First-principles data

Compound, Space group, System, Method, Remark, Result
tetragonal cesium silver magnesium telluride CsAgMgTe2, I-4m2, uniaxial [100] strain of +1.5%, PBEsol, -, elastic strain energy 0.991 meV per atom; stress along the uniaxial loading direction (positive for tension) 0.669 GPa
ε-indium monoselenide, P-6m2, "ε = +1.5% along [11-20], all other strain components zero", r²SCAN+rVV10, -, elastic strain energy 1.426 meV per atom; stress along the uniaxial loading direction (positive for tension) 1.018 GPa
MoSi2-type Au2Al, -, under biaxial strain of +2% in the (110) plane, r2SCAN, doubtful, elastic strain energy 6.681 meV per atom
cubic niobium chromium carbide Nb3CrC4, Pm-3m, under biaxial strain of -1% in the (001) plane, PET-OMat-S (machine-learned potential), -, elastic strain energy 4.563 meV per atom; average in-plane stress (tensile positive) -6.752 GPa
trigonal intermetallic MoPt2Au2, P-3m1, "ε = +2% along [1-100], all other strain components zero", EAM (force field), -, elastic strain energy 4.236 meV per atom; stress along the uniaxial loading direction (positive for tension) 4.054 GPa
monoclinic calcium zirconium hafnium oxide CaZrHf2O7, C2, "(001) in-plane biaxial strain of +2%, no out-of-plane cell relaxation", r2SCAN, -, elastic strain energy 10.52 meV per atom; average in-plane stress (tensile positive) 5.296 GPa
Hg5SSeTe3, R3m, -1% uniaxial strain along [0001], LDA, -, elastic strain energy 0.568 meV per atom; stress along the uniaxial loading direction (positive for tension) -0.589 GPa
tetragonal magnesium zinc oxide MgZnO2, P-4m2, "(001) in-plane biaxial strain of +2%, no out-of-plane cell relaxation", PBEsol, -, elastic strain energy 7.542 meV per atom; average in-plane stress (tensile positive) 5.192 GPa